Simulation summary

formula & symmetry & case & theory & remark & result \\
\hline
KAgZn₃S₂O₂ & Cm & - & DFT (PBEsol) & doubtful & mean high-frequency relative permittivity 6.149; polarization-averaged long-wavelength refractive index 2.480 \\
Cs₂SiH₆ & Fm3̄m & - & DFT (r2SCAN) & - & mean high-frequency relative permittivity 2.942; polarization-averaged long-wavelength refractive index 1.715; Δn (n_e − n_o) 0.000 \\
Ca₃Zn₃S₅Se & P3m1 & - & AK13 & - & mean high-frequency relative permittivity 3.970; polarization-averaged long-wavelength refractive index 1.992; Δn (n_e − n_o) -0.086 \\
RbNaIn₂Br₄ & P2/m & using the KNaIn₂Br₄ cell parameters & DFT (r2SCAN) & - & mean high-frequency relative permittivity 3.751; polarization-averaged long-wavelength refractive index 1.937 \\